Computed values

Si74H26 glass (2.096 g/cc) | r2SCAN+rVV10 (remark: a learned potential made the glass; this method failed its lab check; its conductivities tend to be low) | κAF at 600 K 0.603 W/mK